C8H13I2NO (P21) by r2SCAN+rVV10 shifted to the HSE06 gap → direct absorption onset at α = 1 μm⁻¹ 3.54 eV, theoretical offset of the absorption onset above the band gap 0.01 eV, direct absorption onset at α = 10 μm⁻¹ 4.23 eV, direct optical absorption coefficient α at λ = 589 nm 0.00 per μm, ideal solar cell efficiency for a 0.5 μm thick absorber with direct absorption only 1.1 %
K2Ac2Hf3O10 (I4/mmm) by r2SCAN shifted to the HSE06 gap → direct absorption onset at α = 1 μm⁻¹ 5.95 eV, theoretical offset of the absorption onset above the band gap 0.64 eV, direct absorption onset at α = 10 μm⁻¹ 6.70 eV, direct optical absorption coefficient α at λ = 589 nm 0.00 per μm, ideal solar cell efficiency for a 0.5 μm thick absorber with direct absorption only 0.0 %
BaGa2Ge2O8 (P2_1/c) by r2SCAN shifted to the HSE06 gap → direct absorption onset at α = 1 μm⁻¹ 5.63 eV, theoretical offset of the absorption onset above the band gap 0.31 eV, direct absorption onset at α = 10 μm⁻¹ 6.14 eV, direct optical absorption coefficient α at λ = 589 nm 0.00 per μm, ideal solar cell efficiency for a 0.5 μm thick absorber with direct absorption only 0.0 %
SrAgBr2Cl (P21/m) by r2SCAN+rVV10 shifted to the HSE06 gap → direct absorption onset at α = 1 μm⁻¹ 3.74 eV, theoretical offset of the absorption onset above the band gap 0.19 eV, direct absorption onset at α = 10 μm⁻¹ 5.18 eV, direct optical absorption coefficient α at λ = 589 nm 0.00 per μm, ideal solar cell efficiency for a 0.5 μm thick absorber with direct absorption only 0.5 %
Sr4Cu2WMoO12 (P4/m) by r2SCAN shifted to the HSE06 gap → direct absorption onset at α = 1 μm⁻¹ 3.52 eV, theoretical offset of the absorption onset above the band gap 0.40 eV, direct absorption onset at α = 10 μm⁻¹ 3.92 eV, direct optical absorption coefficient α at λ = 589 nm 0.00 per μm, ideal solar cell efficiency for a 0.5 μm thick absorber with direct absorption only 1.5 %
PbZrO3 (Amm2) by r2SCAN shifted to the HSE06 gap → direct absorption onset at α = 1 μm⁻¹ 4.01 eV, theoretical offset of the absorption onset above the band gap 0.32 eV, direct absorption onset at α = 10 μm⁻¹ 4.71 eV, direct optical absorption coefficient α at λ = 589 nm 0.00 per μm, ideal solar cell efficiency for a 0.5 μm thick absorber with direct absorption only 0.0 %
Cs3SbS4·H2O (P2_1/c) by r2SCAN+rVV10 shifted to the HSE06 gap → direct absorption onset at α = 1 μm⁻¹ 3.55 eV, theoretical offset of the absorption onset above the band gap 0.10 eV, direct absorption onset at α = 10 μm⁻¹ 3.85 eV, direct optical absorption coefficient α at λ = 589 nm 0.00 per μm, ideal solar cell efficiency for a 0.5 μm thick absorber with direct absorption only 1.1 %
RbBaGaF6 (P-31c) by r2SCAN shifted to the HSE06 gap → direct absorption onset at α = 1 μm⁻¹ 8.49 eV, theoretical offset of the absorption onset above the band gap 0.39 eV, direct absorption onset at α = 10 μm⁻¹ 9.18 eV, direct optical absorption coefficient α at λ = 589 nm 0.00 per μm, ideal solar cell efficiency for a 0.5 μm thick absorber with direct absorption only 0.0 %
Cs2Pd3(P2O7)2 (Cmc2_1) by r2SCAN shifted to the HSE06 gap → direct absorption onset at α = 1 μm⁻¹ 3.64 eV, theoretical offset of the absorption onset above the band gap 0.05 eV, direct absorption onset at α = 10 μm⁻¹ 4.03 eV, direct optical absorption coefficient α at λ = 589 nm 0.00 per μm, ideal solar cell efficiency for a 0.5 μm thick absorber with direct absorption only 0.7 %
Cs5BiMo4O16 (C2/c) by r2SCAN shifted to the HSE06 gap + spin-orbit coupling → direct absorption onset at α = 1 μm⁻¹ 4.44 eV, theoretical offset of the absorption onset above the band gap 0.01 eV, direct absorption onset at α = 10 μm⁻¹ 4.51 eV, direct optical absorption coefficient α at λ = 589 nm 0.00 per μm, ideal solar cell efficiency for a 0.5 μm thick absorber with direct absorption only 0.0 %
KBe2AsH2 (Cmcm) by r2SCAN shifted to the HSE06 gap → direct absorption onset at α = 1 μm⁻¹ 3.76 eV, theoretical offset of the absorption onset above the band gap 0.63 eV, direct absorption onset at α = 10 μm⁻¹ 4.46 eV, direct optical absorption coefficient α at λ = 589 nm 0.00 per μm, ideal solar cell efficiency for a 0.5 μm thick absorber with direct absorption only 0.7 %
Rb3KMn2Cl8 (P-3m1) by r2SCAN+U+rVV10 shifted to the HSE06 gap → direct absorption onset at α = 1 μm⁻¹ 5.39 eV, theoretical offset of the absorption onset above the band gap 0.16 eV, direct absorption onset at α = 10 μm⁻¹ 6.78 eV, direct optical absorption coefficient α at λ = 589 nm 0.00 per μm, ideal solar cell efficiency for a 0.5 μm thick absorber with direct absorption only 0.0 %
SrHg2Cl6 (C2/m) by r2SCAN+rVV10 shifted to the HSE06 gap → direct absorption onset at α = 1 μm⁻¹ 3.55 eV, theoretical offset of the absorption onset above the band gap 0.11 eV, direct absorption onset at α = 10 μm⁻¹ 4.07 eV, direct optical absorption coefficient α at λ = 589 nm 0.00 per μm, ideal solar cell efficiency for a 0.5 μm thick absorber with direct absorption only 1.0 %
C11H4F3NS (P-1) by r2SCAN+rVV10 shifted to the HSE06 gap → direct absorption onset at α = 1 μm⁻¹ 4.31 eV, theoretical offset of the absorption onset above the band gap 0.10 eV, direct absorption onset at α = 10 μm⁻¹ 4.32 eV, direct optical absorption coefficient α at λ = 589 nm 0.00 per μm, ideal solar cell efficiency for a 0.5 μm thick absorber with direct absorption only 0.0 %
YAlTiO5 (Pbam) by r2SCAN shifted to the HSE06 gap → direct absorption onset at α = 1 μm⁻¹ 5.47 eV, theoretical offset of the absorption onset above the band gap 0.26 eV, direct absorption onset at α = 10 μm⁻¹ 5.71 eV, direct optical absorption coefficient α at λ = 589 nm 0.00 per μm, ideal solar cell efficiency for a 0.5 μm thick absorber with direct absorption only 0.0 %
Sr3MoN4 (Pbca) by r2SCAN shifted to the HSE06 gap → direct absorption onset at α = 1 μm⁻¹ 3.38 eV, theoretical offset of the absorption onset above the band gap 0.12 eV, direct absorption onset at α = 10 μm⁻¹ 3.59 eV, direct optical absorption coefficient α at λ = 589 nm 0.00 per μm, ideal solar cell efficiency for a 0.5 μm thick absorber with direct absorption only 1.9 %
LiCuRhF6 (C2/c) by r2SCAN shifted to the HSE06 gap → direct absorption onset at α = 1 μm⁻¹ 3.47 eV, theoretical offset of the absorption onset above the band gap 0.04 eV, direct absorption onset at α = 10 μm⁻¹ 3.70 eV, direct optical absorption coefficient α at λ = 589 nm 0.00 per μm, ideal solar cell efficiency for a 0.5 μm thick absorber with direct absorption only 1.3 %
Cs2RbKV2O7 (C2/m) by r2SCAN shifted to the HSE06 gap → direct absorption onset at α = 1 μm⁻¹ 5.26 eV, theoretical offset of the absorption onset above the band gap 0.12 eV, direct absorption onset at α = 10 μm⁻¹ 5.27 eV, direct optical absorption coefficient α at λ = 589 nm 0.00 per μm, ideal solar cell efficiency for a 0.5 μm thick absorber with direct absorption only 0.0 %
NaInGe2O6 (C2/c) by r2SCAN shifted to the HSE06 gap → direct absorption onset at α = 1 μm⁻¹ 4.68 eV, theoretical offset of the absorption onset above the band gap 0.31 eV, direct absorption onset at α = 10 μm⁻¹ 5.57 eV, direct optical absorption coefficient α at λ = 589 nm 0.00 per μm, ideal solar cell efficiency for a 0.5 μm thick absorber with direct absorption only 0.0 %
RbMgMoCl6 (P312) by r2SCAN+U+rVV10 shifted to the HSE06 gap → direct absorption onset at α = 1 μm⁻¹ 4.16 eV, theoretical offset of the absorption onset above the band gap 0.43 eV, direct absorption onset at α = 10 μm⁻¹ 5.32 eV, direct optical absorption coefficient α at λ = 589 nm 0.00 per μm, ideal solar cell efficiency for a 0.5 μm thick absorber with direct absorption only 0.0 %
CsHfPS5 (P-1) by r2SCAN+rVV10 shifted to the HSE06 gap → direct absorption onset at α = 1 μm⁻¹ 3.30 eV, theoretical offset of the absorption onset above the band gap 0.32 eV, direct absorption onset at α = 10 μm⁻¹ 3.48 eV, direct optical absorption coefficient α at λ = 589 nm 0.00 per μm, ideal solar cell efficiency for a 0.5 μm thick absorber with direct absorption only 2.2 %
Fr3Pb2F7 (I4/mmm) by r2SCAN shifted to the HSE06 gap → direct absorption onset at α = 1 μm⁻¹ 4.26 eV, theoretical offset of the absorption onset above the band gap 0.02 eV, direct absorption onset at α = 10 μm⁻¹ 5.23 eV, direct optical absorption coefficient α at λ = 589 nm 0.00 per μm, ideal solar cell efficiency for a 0.5 μm thick absorber with direct absorption only 0.0 %
K3HgZn2F9 (P-3m1) by r2SCAN shifted to the HSE06 gap → direct absorption onset at α = 1 μm⁻¹ 5.27 eV, theoretical offset of the absorption onset above the band gap 1.04 eV, direct absorption onset at α = 10 μm⁻¹ 6.39 eV, direct optical absorption coefficient α at λ = 589 nm 0.00 per μm, ideal solar cell efficiency for a 0.5 μm thick absorber with direct absorption only 0.0 %
C8H19ClGaN (P-1) by r2SCAN+rVV10 shifted to the HSE06 gap → direct absorption onset at α = 1 μm⁻¹ 6.22 eV, theoretical offset of the absorption onset above the band gap 0.25 eV, direct absorption onset at α = 10 μm⁻¹ 6.32 eV, direct optical absorption coefficient α at λ = 589 nm 0.00 per μm, ideal solar cell efficiency for a 0.5 μm thick absorber with direct absorption only 0.0 %